Simulation summary

compound	symmetry	method	electron effective mass m* [mₑ]
Ag3CsSeS	P3m1, #156	r2SCAN+rVV10	0.57
Pr3Sb5O12	I-43m, #217	r2SCAN	4.80
GaTl2Br3	Immm, #71	r2SCAN+rVV10	0.33
Bi2NaRbO4	C2, #5	r2SCAN	0.66
ScInCrCl6	C2	r2SCAN+U+rVV10	6.40
K2NaInF6	Fm-3m	r2SCAN	0.61
CaGeN2	Pna21, #33	r2SCAN	0.33
orthorhombic TiTb2O5	-	r2SCAN	2.50
K2H2Po	C2/c	r2SCAN+rVV10	0.96
Na2Ba6Ru2V2O17	P63/mmc	r2SCAN	6.00
PdCrN4H12O4	I41/amd, #141	r2SCAN+rVV10	12.00
UZnSbO6	P-31c, #163	r2SCAN+U	2.20
Hf2TiPt4Sb4	I-42m	r2SCAN	0.41
Ga3Cr4Sc2N3	C2/c, #15	r2SCAN	1.40
Bi2FeTiO6	P1	r2SCAN+U	0.97
CuTl2I3	Pnnm, #58	r2SCAN+rVV10	0.27